We ran r²SCAN on MgNb2Ni3Sn3 (I-4m2, No. 119) and found that its volume is 18.0 Å³/atom.

We ran r2SCAN+U on RbNaFeO3 (Cmcm) and found that its volume is 14.4 Å³/atom.

We ran r²SCAN on Cs2FeGeSe4 (C2, No. 5) and found that its volume is 34.9 Å³/atom.

We ran r²SCAN on Cs4NiSn4 (C2/c) and found that its volume is 41.7 Å³/atom.

When Ba8Ni (I-4m2, No. 119) is calculated with r²SCAN, the volume is 59.7 Å³/atom.

We ran r2SCAN+U on LiFeO2 (P41212, No. 92) and found that its volume is 11.5 Å³/atom.

We ran r2SCAN+U on CeCrOsO6 (P-31c, No. 163) and found that its volume is 12.3 Å³/atom.

We ran r²SCAN on Lu4IrBi2 (I4/mcm, No. 140) and found that its volume is 27.3 Å³/atom.

When RbScSe2 (P63/mmc) is calculated with r2SCAN+rVV10, the volume is 27.1 Å³/atom.

We ran GGA-PBE on HfMn (Pm-3m, No. 221) and found that its volume is 16.0 Å³/atom.

We ran r2SCAN+U on ZnMn3O4 (P63mc) and found that its volume is 12.9 Å³/atom.

When Na2CuMnF6 (P21/c, No. 14) is calculated with r2SCAN+U, the volume is 12.0 Å³/atom.

We ran r²SCAN on HgPtF6 (C2/m, No. 12) and found that its volume is 14.4 Å³/atom.

We ran PBE0 on TlAlF6 (P-31c, No. 163) and found that its volume is 12.8 Å³/atom.

We ran r2SCAN+rVV10 on OsOBr (P2/c, No. 13) (nonmagnetic calculation) and found that its volume is 17.8 Å³/atom.

We ran GGA-PBE on TaV2Al3Si3 (C2, No. 5) and found that its volume is 14.5 Å³/atom.

When Ba2CrVO6 (Fm-3m, No. 225) is calculated with r²SCAN, the volume is 12.2 Å³/atom.

We ran r²SCAN on Sr5Ni2O4Cl6 (I4/mmm, No. 139) and found that its volume is 21.4 Å³/atom.

When Pd6PtAl (Fm-3m, No. 225) is calculated with GGA-PBE, the volume is 15.1 Å³/atom.

We ran r2SCAN+U+rVV10 on PbMn2O4 (P21/m, No. 11) and found that its volume is 11.9 Å³/atom.

When LuCd2NbO6 (R3, No. 146) is calculated with HSE, the volume is 12.9 Å³/atom.

When K2CaXeO6 (Fm-3m, No. 225) is calculated with GGA-PBE, the volume is 14.8 Å³/atom.

We ran r²SCAN on CeMg2Ni (Cmcm, No. 63) and found that its volume is 21.5 Å³/atom.

We ran r2SCAN+D4 on GaWCl6 (Pm, No. 6) and found that its volume is 26.7 Å³/atom.